- dhcp Pd (P63/mmc), +0.8% uniaxial strain along [11-20]: r2SCAN cell parameter a 2.748 Å, c-axis length 9.089 Å, theoretical density 11.81 g/cc, average distance from each atom to its closest neighbor 2.748 Å, smallest first-neighbour distance of palladium 2.748 Å, d_max from Pd to its first coordination shell 2.788 Å [measured: unstrained Pd (Fm-3m): density = 11.9 g/cm³ (288 to 293 K)]
- MgVN2 (R-3m): WC (remark: doubtful: it includes the strain energy of another functional's geometry) enthalpy of formation -1.06 eV per atom